Calculated properties

With PBE0-D3(BJ)//ωB97X-D3(BJ), we obtain for the gas-phase dissociative electron attachment e⁻ + Mo(SiMe3)F5 → MoF5⁻ + SiMe3 (remark: not checked against measurements; the neutral has a lower form) a thermochemical threshold at 0 K of -1.76 eV. Calculations on the gas-phase dissociative ionization e⁻ + Ir(Me-amd)(C2H4) → Ir(Me-amd) + C2H4⁺ + 2 e⁻ (Me-amd: N,N'-dimethylacetamidinato) with ωB97M-V//ωB97X-D3(BJ) (remark: not checked against measurements) yield a thermochemical threshold at 0 K of 12.80 eV. Calculations on the gas-phase dissociative electron attachment e⁻ + RuOBr → RuO + Br⁻ with r2SCAN-D4//ωB97X-D3(BJ) (remark: not checked against measurements; a ground state's spin is unsure) yield a thermochemical threshold at 0 K of -0.11 eV. With ωB97M-V//ωB97X-D3(BJ), we obtain for the gas-phase ion-pair formation e⁻ + Ni(acac) → Ni⁺ + acac⁻ + e⁻ (acac: acetylacetonato) (remark: not checked against measurements) a thermochemical threshold at 0 K of 8.83 eV. With PBE0-D3(BJ)//ωB97X-D3(BJ), we obtain for the gas-phase ion-pair formation e⁻ + C2Cl4 → CCl2CCl⁺ + Cl⁻ + e⁻ (parent molecule: tetrachloroethylene) (remark: not checked against measurements) a thermochemical threshold at 0 K of 9.03 eV. Calculations on the gas-phase dissociative electron attachment e⁻ + BMe2(AsH3) → BMe(AsH3) + CH3⁻ with CCSD(T)//ωB97X-D3(BJ) (remark: not checked against measurements; a ground state's spin is unsure; the neutral has a lower form) yield a thermochemical threshold at 0 K of 3.44 eV. Calculations on the gas-phase ion-pair formation e⁻ + Ge(NHMe)4 → Ge(NHMe)3⁻ + NHMe⁺ (rearranged) + e⁻ with ωB97M-V//ωB97X-D3(BJ) (remark: not checked against measurements) yield a thermochemical threshold at 0 K of 7.70 eV. Calculations on the gas-phase dissociative electron attachment e⁻ + Mg(iPr-amd)2 → Mg(iPr-amd) + iPr-amd⁻ (iPr-amd: N,N'-diisopropylacetamidinato) with r2SCAN-D4//ωB97X-D3(BJ) (remark: not checked against measurements) yield a thermochemical threshold at 0 K of 2.56 eV.